Relaxed structures from a DFT study of the ligand transfer F* + AlCl(CH3)2 → Cl* + AlF(CH3)2, which hands Cl to a top Zr atom (originally bonded to 5 F and 3 O; already with 1 Cl in place of as many F) on fluorinated monoclinic ZrO2(-111), with 18.0 F per nm²

They can include metastable forms and reference structures, such as a clean host or a free molecule. Learned potentials proposed many of the starting structures, and made any amorphous part.

A slab (AlC2Cl2F47H6O48Zr36), relaxed in r2SCAN+rVV10 with the first 48 atoms held:
142
Lattice="11.9703 0 0 -4.9808 11.1149 0 0 0 27.5" pbc="T T F"
F 9.416 1.998 6.005
F 3.769 5.708 6.004
F -1.879 9.416 6
F 6.556 1.361 6.582
F 0.907 5.067 6.582
F 7.224 8.771 6.582
F 2.499 2.951 6.812
F 8.819 6.657 6.812
F 3.168 10.36 6.813
F -0.054 2.424 6.918
F 6.268 6.127 6.92
F 0.618 9.832 6.919
F 1.662 0.015 7.116
F 7.983 3.722 7.116
F 2.332 7.427 7.116
F 10.669 0.321 7.457
F 5.018 4.027 7.456
F -0.633 7.733 7.457
Zr 9.733 2.516 7.792
Zr 4.082 6.221 7.793
Zr -1.568 9.925 7.79
O 4.276 0.652 7.855
O -1.375 4.358 7.854
O 4.945 8.062 7.856
Zr 6.382 0.217 8.083
Zr 0.73 3.923 8.081
Zr 7.05 7.628 8.082
Zr 3.832 2.529 8.253
Zr -1.818 6.235 8.253
Zr 4.502 9.94 8.254
F 8.421 0.907 8.529
F 2.77 4.612 8.528
F -2.88 8.319 8.529
Zr 0.496 0.382 8.725
Zr 6.815 4.087 8.724
Zr 1.165 7.793 8.724
F 1.828 2.098 8.913
F 8.149 5.802 8.914
F 2.499 9.507 8.915
O 5.924 2.207 8.965
O 0.273 5.912 8.964
O 6.593 9.617 8.966
O -0.662 2.122 9.224
O 5.658 5.827 9.225
O 0.008 9.533 9.225
O 8.57 3.279 9.473
O 2.92 6.984 9.473
O -2.73 10.69 9.473
O 3.855 2.967 10.193
O -1.802 6.673 10.195
O 4.522 10.375 10.219
O 6.669 0.245 10.543
O 1.006 3.944 10.501
O 7.323 7.654 10.532
O 0.222 0.288 10.847
O 6.548 3.993 10.838
O 0.896 7.707 10.836
Zr 5.546 2.025 11.14
Zr -0.087 5.722 11.114
Zr 6.213 9.446 11.175
O 4.244 0.463 11.297
Zr -0.284 2.368 11.33
O -1.404 4.17 11.275
Zr 6.041 6.068 11.327
O 4.923 7.871 11.329
Zr 0.394 9.785 11.342
Zr 8.613 3.552 11.527
O 4.076 5.444 11.547
Zr 2.951 7.239 11.53
Zr -2.691 10.946 11.544
O 9.722 1.741 11.572
O -1.568 9.145 11.581
Zr 2.784 3.886 11.744
Zr 8.455 0.166 11.793
Zr -2.876 7.578 11.752
O 1.779 1.913 12.02
O 2.465 9.31 12.046
O 8.085 5.605 12.059
O 1.663 5.661 12.349
O 7.325 1.964 12.394
O -3.964 9.368 12.38
O 4.47 2.937 12.675
O -1.165 6.617 12.67
O 5.139 10.335 12.763
O -0.253 2.683 13.39
O 6.056 6.313 13.411
O 0.469 10.132 13.399
O 9.008 3.79 13.632
O 3.307 7.407 13.63
O 2.636 0.082 13.673
F 0.157 0.158 13.944
O 2.391 3.724 13.899
O -3.234 7.366 13.892
F 0.843 7.553 13.921
F 6.458 3.807 14.046
O 3.087 11.11 13.977
Zr 1.504 1.843 14.107
Zr 2.185 9.242 14.131
Zr 7.833 5.497 14.19
F 5.52 1.394 14.426
F -0.072 5.001 14.382
F 6.319 8.658 14.369
Zr -1.143 7.076 14.606
Zr 7.651 2.014 14.655
Zr 4.428 3.384 14.679
Zr 1.966 5.735 14.772
Zr -3.615 9.387 14.758
Zr 5.231 10.815 14.798
O -1.5 8.969 14.885
O 9.716 1.608 14.963
O 4.051 5.304 14.996
Zr 4.924 7.099 14.997
Zr -1.395 3.427 15.105
Zr -0.708 10.841 15.136
F 4.066 9.134 15.199
F 3.227 1.864 15.433
F -2.312 5.567 15.418
F 0.344 2.192 15.731
F 6.648 6.008 15.777
F 1.056 9.629 15.76
F 8.244 3.62 15.85
F 0.236 6.695 16.037
F 2.776 7.224 15.966
F 6.82 10.283 16.005
F -2.726 10.767 16.034
F 7.219 1.146 16.264
F 5.466 3.215 16.285
F 1.846 4.583 16.284
F -3.646 8.179 16.254
F 4.632 0.235 16.912
F 5.287 7.812 16.902
Cl -1.18 3.811 17.422
Cl 4.462 10.862 17.358
H 2.557 8.188 18.439
Al 5.024 8.866 18.397
H 7.488 9.539 18.557
C 3.37 8.22 19.169
C 6.761 9.069 19.221
H 7.171 8.099 19.518
H 3.48 7.212 19.578
H 3.037 8.863 19.989
H 6.7 9.679 20.126

A slab (AlC2Cl2F47H6O48Zr36), relaxed in r2SCAN+rVV10 with the first 48 atoms held:
142
Lattice="11.9703 0 0 -4.9808 11.1149 0 0 0 27.5" pbc="T T F"
F 9.416 1.998 6.005
F 3.769 5.708 6.004
F -1.879 9.416 6
F 6.556 1.361 6.582
F 0.907 5.067 6.582
F 7.224 8.771 6.582
F 2.499 2.951 6.812
F 8.819 6.657 6.812
F 3.168 10.36 6.813
F -0.054 2.424 6.918
F 6.268 6.127 6.92
F 0.618 9.832 6.919
F 1.662 0.015 7.116
F 7.983 3.722 7.116
F 2.332 7.427 7.116
F 10.669 0.321 7.457
F 5.018 4.027 7.456
F -0.633 7.733 7.457
Zr 9.733 2.516 7.792
Zr 4.082 6.221 7.793
Zr -1.568 9.925 7.79
O 4.276 0.652 7.855
O -1.375 4.358 7.854
O 4.945 8.062 7.856
Zr 6.382 0.217 8.083
Zr 0.73 3.923 8.081
Zr 7.05 7.628 8.082
Zr 3.832 2.529 8.253
Zr -1.818 6.235 8.253
Zr 4.502 9.94 8.254
F 8.421 0.907 8.529
F 2.77 4.612 8.528
F -2.88 8.319 8.529
Zr 0.496 0.382 8.725
Zr 6.815 4.087 8.724
Zr 1.165 7.793 8.724
F 1.828 2.098 8.913
F 8.149 5.802 8.914
F 2.499 9.507 8.915
O 5.924 2.207 8.965
O 0.273 5.912 8.964
O 6.593 9.617 8.966
O -0.662 2.122 9.224
O 5.658 5.827 9.225
O 0.008 9.533 9.225
O 8.57 3.279 9.473
O 2.92 6.984 9.473
O -2.73 10.69 9.473
O 3.85 2.951 10.203
O -1.79 6.678 10.194
O 4.522 10.364 10.225
O 1.002 3.961 10.527
O 7.33 7.668 10.541
O 6.678 0.244 10.556
O 0.221 0.293 10.844
O 6.542 3.973 10.838
O 0.897 7.707 10.847
Zr 5.542 2.026 11.155
Zr -0.117 5.743 11.167
Zr 6.224 9.441 11.171
O 4.247 0.472 11.316
Zr -0.287 2.38 11.335
O -1.424 4.164 11.265
Zr 6.039 6.069 11.309
O 4.927 7.869 11.326
Zr 0.408 9.785 11.357
Zr 8.619 3.529 11.511
O 4.057 5.442 11.513
Zr 2.956 7.244 11.528
Zr -2.687 10.964 11.533
O 9.722 1.721 11.579
O -1.557 9.167 11.551
Zr 2.794 3.885 11.748
Zr -2.832 7.588 11.746
Zr 8.462 0.119 11.811
O 1.769 1.926 12.017
O 8.096 5.587 11.987
O 2.477 9.287 12.074
O 7.328 1.937 12.428
O 1.656 5.671 12.387
O -3.944 9.402 12.386
O 4.507 2.955 12.71
O -1.21 6.587 12.719
O 5.15 10.303 12.767
O -0.232 2.797 13.392
O 6.008 6.208 13.37
O 0.539 10.186 13.387
O 3.297 7.402 13.637
O 2.585 0.124 13.677
O 8.905 3.724 13.652
O 8.641 7.375 13.814
O 2.412 3.731 13.903
F 0.145 0.185 13.956
O 3.103 11.056 14.021
Zr 1.482 1.889 14.104
Zr 7.796 5.513 14.067
F 0.748 7.522 14.055
Zr 2.172 9.169 14.196
F 6.485 3.765 14.265
F 6.323 8.607 14.338
F 5.572 1.42 14.503
O -1.478 9.054 14.519
Zr 7.742 1.968 14.562
F -0.127 5.117 14.566
Zr -3.558 9.397 14.649
Zr 4.429 3.402 14.746
Zr 1.982 5.758 14.664
O 9.79 1.568 14.771
Zr -1.305 7.127 14.783
Zr 5.27 10.767 14.807
O 4.024 5.323 15.043
Zr 4.944 7.103 15.073
Zr -0.698 10.862 15.091
Zr -1.412 3.432 15.165
F 4.064 9.148 15.315
F 3.201 1.856 15.424
F 9.512 5.465 15.389
F 0.309 2.162 15.738
F 6.759 6.082 15.726
F 0.972 9.638 15.759
F 2.489 7.364 15.867
F 8.443 3.277 15.986
F 6.918 10.124 15.979
F -2.628 10.643 16.043
F -3.059 8.015 16.089
F 7.249 1 16.322
F 1.757 4.721 16.252
F 5.313 3.196 16.433
F -0.234 7.001 16.363
F 4.661 0.304 16.869
F 5.071 7.468 16.92
Cl 9.792 0.072 17.373
Cl -1.075 3.893 17.443
H 2.257 9.125 17.978
Al 7.626 0.568 18.072
H 8.22 3.001 18.62
C 1.964 9.957 18.623
H 0.876 9.947 18.705
C 7.594 2.225 19.062
H 6.571 2.614 19.1
H 2.365 9.735 19.618
H 7.921 2.085 20.095

A slab (AlC2Cl2F47H6O48Zr36), relaxed in r2SCAN+rVV10 with the first 48 atoms held:
142
Lattice="11.9703 0 0 -4.9808 11.1149 0 0 0 27.5" pbc="T T F"
F 9.416 1.998 6.005
F 3.769 5.708 6.004
F -1.879 9.416 6
F 6.556 1.361 6.582
F 0.907 5.067 6.582
F 7.224 8.771 6.582
F 2.499 2.951 6.812
F 8.819 6.657 6.812
F 3.168 10.36 6.813
F -0.054 2.424 6.918
F 6.268 6.127 6.92
F 0.618 9.832 6.919
F 1.662 0.015 7.116
F 7.983 3.722 7.116
F 2.332 7.427 7.116
F 10.669 0.321 7.457
F 5.018 4.027 7.456
F -0.633 7.733 7.457
Zr 9.733 2.516 7.792
Zr 4.082 6.221 7.793
Zr -1.568 9.925 7.79
O 4.276 0.652 7.855
O -1.375 4.358 7.854
O 4.945 8.062 7.856
Zr 6.382 0.217 8.083
Zr 0.73 3.923 8.081
Zr 7.05 7.628 8.082
Zr 3.832 2.529 8.253
Zr -1.818 6.235 8.253
Zr 4.502 9.94 8.254
F 8.421 0.907 8.529
F 2.77 4.612 8.528
F -2.88 8.319 8.529
Zr 0.496 0.382 8.725
Zr 6.815 4.087 8.724
Zr 1.165 7.793 8.724
F 1.828 2.098 8.913
F 8.149 5.802 8.914
F 2.499 9.507 8.915
O 5.924 2.207 8.965
O 0.273 5.912 8.964
O 6.593 9.617 8.966
O -0.662 2.122 9.224
O 5.658 5.827 9.225
O 0.008 9.533 9.225
O 8.57 3.279 9.473
O 2.92 6.984 9.473
O -2.73 10.69 9.473
O 3.851 2.962 10.198
O -1.799 6.667 10.201
O 4.521 10.375 10.198
O 6.655 0.244 10.511
O 1.008 3.951 10.52
O 7.327 7.648 10.516
O 0.219 0.284 10.838
O 6.543 3.995 10.841
O 0.895 7.695 10.841
Zr 5.558 2.016 11.122
Zr -0.092 5.726 11.124
Zr 6.226 9.43 11.127
O 4.25 0.458 11.307
Zr -0.289 2.361 11.34
O -1.398 4.168 11.303
Zr 6.027 6.068 11.349
O 4.922 7.869 11.293
Zr 0.385 9.77 11.338
Zr 8.607 3.541 11.542
Zr 2.965 7.252 11.548
Zr -2.696 10.946 11.539
O 9.716 1.736 11.558
O 4.069 5.44 11.556
O -1.581 9.141 11.564
Zr 8.419 0.177 11.746
Zr 2.769 3.876 11.748
Zr -2.883 7.587 11.752
O 1.77 1.898 12.024
O 8.092 5.614 12.045
O 2.446 9.322 12.024
O 7.316 1.963 12.371
O 1.678 5.665 12.384
O -3.984 9.361 12.369
O 4.467 2.917 12.682
O -1.169 6.636 12.684
O 5.141 10.337 12.685
O -0.278 2.604 13.408
O 6.062 6.352 13.431
O 0.419 10.029 13.401
O 2.659 0.066 13.649
O 9.006 3.787 13.645
O 3.394 7.543 13.653
F 0.17 0.089 13.946
O 2.366 3.659 13.881
O -3.244 7.399 13.909
F 0.87 7.515 13.945
O 3.069 11.112 13.893
F 6.483 3.831 13.957
Zr 1.498 1.8 14.137
Zr 7.838 5.521 14.142
Zr 2.196 9.237 14.142
F 5.545 1.271 14.333
F -0.097 4.964 14.365
F 6.205 8.689 14.402
Zr 4.473 3.355 14.616
Zr -1.141 7.078 14.622
Zr 5.157 10.78 14.631
O 4.031 5.263 14.739
Zr 1.95 5.672 14.732
Zr 7.576 1.984 14.781
Zr -3.703 9.39 14.784
O 9.682 1.555 15.027
O -1.591 8.953 15.002
Zr -1.424 3.38 15.12
Zr -0.74 10.793 15.094
Zr 4.903 7.041 15.173
F 3.29 1.862 15.418
F -2.331 5.579 15.413
F 3.944 9.323 15.461
F 0.342 2.182 15.747
F 6.729 6.024 15.772
F 1.017 9.578 15.753
F 8.319 3.533 15.912
F 2.795 7.165 15.936
F 5.836 2.92 16.033
F 0.224 6.655 16.041
F -2.904 10.877 15.959
F 6.517 10.418 16.064
F 1.85 4.525 16.241
F 7.418 0.827 16.276
F 8.154 8.28 16.315
F 4.569 0.192 16.879
F 5.508 8.055 16.873
Cl -1.138 3.862 17.417
Cl 4.556 5.516 17.592
H 7.829 6.306 18.425
Al 5.489 7.336 18.569
H 3.217 8.445 18.941
C 7.308 6.966 19.123
H 7.897 7.884 19.204
C 4.137 8.345 19.523
H 4.479 9.354 19.771
H 7.334 6.484 20.104
H 3.864 7.866 20.467

A slab (AlC2Cl2F47H6O48Zr36), relaxed in r2SCAN+rVV10 with the first 48 atoms held:
142
Lattice="11.9703 0 0 -4.9808 11.1149 0 0 0 27.5" pbc="T T F"
F 9.416 1.998 6.005
F 3.769 5.708 6.004
F -1.879 9.416 6
F 6.556 1.361 6.582
F 0.907 5.067 6.582
F 7.224 8.771 6.582
F 2.499 2.951 6.812
F 8.819 6.657 6.812
F 3.168 10.36 6.813
F -0.054 2.424 6.918
F 6.268 6.127 6.92
F 0.618 9.832 6.919
F 1.662 0.015 7.116
F 7.983 3.722 7.116
F 2.332 7.427 7.116
F 10.669 0.321 7.457
F 5.018 4.027 7.456
F -0.633 7.733 7.457
Zr 9.733 2.516 7.792
Zr 4.082 6.221 7.793
Zr -1.568 9.925 7.79
O 4.276 0.652 7.855
O -1.375 4.358 7.854
O 4.945 8.062 7.856
Zr 6.382 0.217 8.083
Zr 0.73 3.923 8.081
Zr 7.05 7.628 8.082
Zr 3.832 2.529 8.253
Zr -1.818 6.235 8.253
Zr 4.502 9.94 8.254
F 8.421 0.907 8.529
F 2.77 4.612 8.528
F -2.88 8.319 8.529
Zr 0.496 0.382 8.725
Zr 6.815 4.087 8.724
Zr 1.165 7.793 8.724
F 1.828 2.098 8.913
F 8.149 5.802 8.914
F 2.499 9.507 8.915
O 5.924 2.207 8.965
O 0.273 5.912 8.964
O 6.593 9.617 8.966
O -0.662 2.122 9.224
O 5.658 5.827 9.225
O 0.008 9.533 9.225
O 8.57 3.279 9.473
O 2.92 6.984 9.473
O -2.73 10.69 9.473
O 3.856 2.965 10.213
O -1.797 6.665 10.199
O 4.524 10.379 10.203
O 6.659 0.255 10.541
O 1.026 3.954 10.54
O 7.328 7.661 10.523
O 0.228 0.29 10.847
O 6.539 3.992 10.847
O 0.897 7.691 10.84
Zr -0.101 5.726 11.136
Zr 5.552 2.031 11.169
Zr 6.216 9.445 11.156
O 4.245 0.461 11.316
Zr -0.28 2.376 11.334
O -1.403 4.169 11.279
Zr 6.043 6.081 11.339
O 4.907 7.878 11.287
Zr 0.387 9.779 11.324
Zr 8.608 3.547 11.545
Zr 2.968 7.252 11.516
O -1.589 9.14 11.542
Zr -2.692 10.94 11.534
O 9.727 1.745 11.555
O 4.078 5.444 11.576
Zr 8.454 0.176 11.766
Zr 2.814 3.854 11.78
Zr -2.863 7.57 11.751
O 1.786 1.9 12.037
O 8.088 5.616 12.023
O 2.449 9.311 12.016
O 7.337 1.969 12.4
O 1.681 5.656 12.407
O -3.995 9.363 12.4
O 4.452 2.898 12.745
O -1.143 6.621 12.692
O 5.164 10.334 12.724
O -0.242 2.67 13.388
O 6.116 6.48 13.393
O 0.388 10.002 13.382
O 2.581 0.01 13.648
O 8.991 3.839 13.639
O 3.262 7.458 13.648
F 6.462 3.861 13.946
O -3.229 7.389 13.892
O 3.053 11.08 13.888
O 2.389 3.675 13.973
Zr 1.482 1.807 14.116
Zr 7.818 5.538 14.14
F 0.836 7.47 14.132
Zr 2.135 9.233 14.11
F 0.123 0.083 14.223
F 5.581 1.232 14.354
F -0.066 5.05 14.511
Zr 2.072 5.697 14.576
F 6.218 8.817 14.558
Zr 7.621 1.985 14.744
O 4.11 5.285 14.745
Zr -1.185 7.06 14.701
Zr -3.619 9.391 14.682
O 9.723 1.622 14.828
Zr 4.536 3.354 14.785
Zr 5.06 10.8 14.753
O -1.568 8.971 14.944
Zr -1.422 3.429 15.146
Zr 4.916 7.13 15.108
Zr -0.746 10.808 15.129
F 3.311 1.741 15.306
F -2.404 5.561 15.445
F 3.88 9.193 15.404
F 0.388 2.326 15.734
F 6.609 5.847 15.743
F 1.022 9.657 15.75
F 8.426 3.466 15.932
F 6.071 2.815 16.023
F 2.782 7.025 15.974
F -2.874 10.812 15.993
F 7.68 0.757 16.225
F 8.125 8.279 16.227
F 1.677 4.71 16.344
F -0.168 6.869 16.328
F 3.887 3.697 16.772
F 4.582 0.235 16.903
F 5.202 7.519 16.926
Cl 6.069 10.693 16.91
Cl -1.165 3.848 17.467
H 1.659 1.641 17.781
Al 2.515 4.096 17.887
C 1.896 2.385 18.543
H 3.72 6.27 18.577
C 2.872 5.68 18.933
H 2 6.342 18.923
H 2.694 1.956 19.161
H 1.015 2.481 19.181
H 3.066 5.428 19.979

A slab (AlC2Cl2F47H6O48Zr36), relaxed in r2SCAN+rVV10 with the first 48 atoms held:
142
Lattice="11.9703 0 0 -4.9808 11.1149 0 0 0 27.5" pbc="T T F"
F 9.416 1.998 6.005
F 3.769 5.708 6.004
F -1.879 9.416 6
F 6.556 1.361 6.582
F 0.907 5.067 6.582
F 7.224 8.771 6.582
F 2.499 2.951 6.812
F 8.819 6.657 6.812
F 3.168 10.36 6.813
F -0.054 2.424 6.918
F 6.268 6.127 6.92
F 0.618 9.832 6.919
F 1.662 0.015 7.116
F 7.983 3.722 7.116
F 2.332 7.427 7.116
F 10.669 0.321 7.457
F 5.018 4.027 7.456
F -0.633 7.733 7.457
Zr 9.733 2.516 7.792
Zr 4.082 6.221 7.793
Zr -1.568 9.925 7.79
O 4.276 0.652 7.855
O -1.375 4.358 7.854
O 4.945 8.062 7.856
Zr 6.382 0.217 8.083
Zr 0.73 3.923 8.081
Zr 7.05 7.628 8.082
Zr 3.832 2.529 8.253
Zr -1.818 6.235 8.253
Zr 4.502 9.94 8.254
F 8.421 0.907 8.529
F 2.77 4.612 8.528
F -2.88 8.319 8.529
Zr 0.496 0.382 8.725
Zr 6.815 4.087 8.724
Zr 1.165 7.793 8.724
F 1.828 2.098 8.913
F 8.149 5.802 8.914
F 2.499 9.507 8.915
O 5.924 2.207 8.965
O 0.273 5.912 8.964
O 6.593 9.617 8.966
O -0.662 2.122 9.224
O 5.658 5.827 9.225
O 0.008 9.533 9.225
O 8.57 3.279 9.473
O 2.92 6.984 9.473
O -2.73 10.69 9.473
O 3.852 2.947 10.203
O -1.788 6.682 10.191
O 4.514 10.365 10.228
O 1.004 3.958 10.525
O 7.327 7.671 10.55
O 6.68 0.241 10.566
O 0.224 0.297 10.842
O 6.543 3.97 10.839
O 0.899 7.71 10.846
Zr 5.553 2.022 11.157
Zr -0.12 5.741 11.166
Zr 6.206 9.456 11.195
O 4.246 0.476 11.326
Zr -0.287 2.38 11.332
O -1.424 4.164 11.257
Zr 6.041 6.073 11.302
O 4.922 7.864 11.325
Zr 0.414 9.789 11.35
Zr 8.62 3.525 11.513
O 4.056 5.442 11.512
Zr 2.954 7.244 11.528
O -1.554 9.169 11.54
Zr -2.687 10.962 11.521
O 9.727 1.725 11.575
Zr 2.797 3.885 11.742
Zr -2.835 7.591 11.74
Zr 8.489 0.111 11.846
O 1.776 1.919 12.022
O 8.097 5.589 11.981
O 2.467 9.284 12.103
O 7.334 1.934 12.445
O 1.654 5.669 12.384
O -3.935 9.412 12.39
O 4.514 2.966 12.706
O -1.221 6.576 12.713
O 5.141 10.294 12.767
O -0.218 2.82 13.386
O 6.014 6.208 13.367
O 0.534 10.214 13.389
O 3.295 7.384 13.637
O 2.587 0.114 13.697
O 8.902 3.738 13.652
O 8.64 7.383 13.81
O 2.413 3.736 13.906
F 0.146 0.194 13.968
F 0.737 7.541 14.012
Zr 1.472 1.901 14.099
Zr 7.806 5.514 14.059
O 3.087 11.05 14.075
Zr 2.182 9.161 14.215
F 6.492 3.768 14.318
F 6.359 8.635 14.387
F 5.55 1.43 14.494
O -1.452 9.055 14.451
Zr 7.76 1.958 14.581
F -0.125 5.13 14.567
Zr -3.524 9.403 14.638
O 9.804 1.586 14.705
Zr 4.416 3.419 14.733
Zr 1.98 5.781 14.654
Zr -1.3 7.127 14.775
Zr 5.305 10.786 14.944
O 4.016 5.34 15.045
Zr -0.687 10.86 15.018
Zr 4.97 7.105 15.051
Zr -1.413 3.437 15.171
F 4.09 9.112 15.264
F 3.207 1.839 15.414
F 9.516 5.468 15.387
F 0.307 2.16 15.739
F 6.785 6.11 15.722
F 2.409 7.439 15.837
F 0.922 9.672 15.763
F 8.486 3.267 16
F 7.068 10.147 16.011
F -2.974 8.006 16.072
F -2.465 10.577 16.092
F 1.764 4.756 16.252
F -0.216 7.023 16.348
F 7.154 1.115 16.366
F 5.235 3.204 16.452
F 4.782 0.433 16.922
F 5.026 7.418 16.911
Cl 9.737 0.032 17.239
Cl -1.061 3.9 17.449
Al 6.3 0.672 17.948
H 2.341 9.38 17.897
C 1.802 10.023 18.594
H 6.849 3.049 18.682
H 0.901 9.475 18.891
C 6.211 2.247 19.065
H 5.201 2.657 19.131
H 2.425 10.108 19.489
H 6.543 2.022 20.081

A slab (Cl2F46O48Zr36), relaxed in r2SCAN+rVV10 with the first 48 atoms held:
132
Lattice="11.9703 0 0 -4.9808 11.1149 0 0 0 27.5" pbc="T T F"
F 9.416 1.998 6.005
F 3.769 5.708 6.004
F -1.879 9.416 6
F 6.556 1.361 6.582
F 0.907 5.067 6.582
F 7.224 8.771 6.582
F 2.499 2.951 6.812
F 8.819 6.657 6.812
F 3.168 10.36 6.813
F -0.054 2.424 6.918
F 6.268 6.127 6.92
F 0.618 9.832 6.919
F 1.662 0.015 7.116
F 7.983 3.722 7.116
F 2.332 7.427 7.116
F 10.669 0.321 7.457
F 5.018 4.027 7.456
F -0.633 7.733 7.457
Zr 9.733 2.516 7.792
Zr 4.082 6.221 7.793
Zr -1.568 9.925 7.79
O 4.276 0.652 7.855
O -1.375 4.358 7.854
O 4.945 8.062 7.856
Zr 6.382 0.217 8.083
Zr 0.73 3.923 8.081
Zr 7.05 7.628 8.082
Zr 3.832 2.529 8.253
Zr -1.818 6.235 8.253
Zr 4.502 9.94 8.254
F 8.421 0.907 8.529
F 2.77 4.612 8.528
F -2.88 8.319 8.529
Zr 0.496 0.382 8.725
Zr 6.815 4.087 8.724
Zr 1.165 7.793 8.724
F 1.828 2.098 8.913
F 8.149 5.802 8.914
F 2.499 9.507 8.915
O 5.924 2.207 8.965
O 0.273 5.912 8.964
O 6.593 9.617 8.966
O -0.662 2.122 9.224
O 5.658 5.827 9.225
O 0.008 9.533 9.225
O 8.57 3.279 9.473
O 2.92 6.984 9.473
O -2.73 10.69 9.473
O 3.856 2.965 10.195
O -1.801 6.669 10.195
O 4.519 10.375 10.21
O 6.663 0.247 10.533
O 1.008 3.939 10.503
O 7.326 7.662 10.524
O 0.227 0.285 10.844
O 6.542 3.991 10.842
O 0.892 7.701 10.838
Zr 5.564 2.02 11.128
Zr -0.086 5.719 11.114
Zr 6.209 9.444 11.155
O 4.247 0.462 11.309
Zr -0.293 2.359 11.329
O -1.394 4.164 11.294
Zr 6.039 6.076 11.349
O 4.916 7.874 11.306
Zr 0.389 9.775 11.339
O 9.711 1.741 11.545
Zr 8.607 3.55 11.545
Zr 2.956 7.245 11.544
Zr -2.688 10.945 11.535
O 4.081 5.44 11.583
O -1.587 9.141 11.567
Zr 2.771 3.883 11.738
Zr -2.884 7.571 11.74
Zr 8.442 0.174 11.78
O 1.778 1.906 12.03
O 8.086 5.617 12.037
O 2.453 9.314 12.034
O 7.323 1.965 12.398
O 1.669 5.656 12.352
O -3.989 9.369 12.405
O 4.458 2.92 12.673
O -1.166 6.617 12.665
O 5.174 10.359 12.729
O -0.288 2.558 13.399
O 6.103 6.419 13.419
O 0.414 10.043 13.397
O 9.022 3.836 13.626
O 2.618 0.049 13.668
O 3.321 7.475 13.653
O 2.388 3.693 13.894
F 6.456 3.849 13.922
O -3.219 7.378 13.898
F 0.849 7.503 13.941
O 3.054 11.096 13.925
Zr 1.486 1.82 14.121
Zr 2.166 9.217 14.136
F 0.162 0.06 14.245
Zr 7.827 5.515 14.179
F 5.523 1.28 14.336
F -0.083 4.948 14.356
Zr 4.459 3.37 14.613
Zr -1.131 7.046 14.602
F 6.24 8.804 14.553
Zr -3.603 9.365 14.706
Zr 5.085 10.82 14.742
Zr 7.546 2.009 14.767
Zr 1.966 5.685 14.786
O 9.626 1.63 14.961
O 4.07 5.263 14.97
O -1.531 8.932 14.955
Zr -1.433 3.408 15.124
Zr 4.91 7.118 15.117
Zr -0.734 10.803 15.128
F 3.276 1.857 15.409
F -2.32 5.578 15.438
F 3.913 9.24 15.413
F 0.39 2.327 15.738
F 6.656 5.917 15.773
F 1.008 9.595 15.758
F 8.237 3.617 15.853
F 5.801 2.944 16.039
F 0.214 6.624 16.043
F 2.736 7.159 15.972
F -2.814 10.778 16.008
F 7.422 0.865 16.276
F 1.85 4.543 16.297
F 8.137 8.282 16.257
F 4.62 0.246 16.888
F 5.167 7.542 16.933
Cl 6.094 10.692 16.902
Cl -1.267 3.763 17.448
